{"compound": "amorphous InGaZnO4 of low density (5.53 g/cm³)", "system": "Ga atom (bonded to 4 O; 3.93 Å from the defect) at an O vacancy holding two H (charge 0; as two H on metals; the missing O was bonded to 1 Ga and 2 Zn; nearest metals Zn at 1.7 Å, Ga at 2.2 Å, Zn at 2.6 Å, Zn at 3.3 Å and Ga at 3.7 Å)", "method": "r²SCAN", "remark": "not checked against measurements; a learned potential made the glass; includes a lasting rearrangement of the glass; with the core hole its sign may differ", "initial-state ΔBE(Ga 1s) vs. the Ga mean in the defect-free film [eV]": -0.32, "Ga 1s BE shift (initial state only, same atom, defective minus pristine) [eV]": -0.46}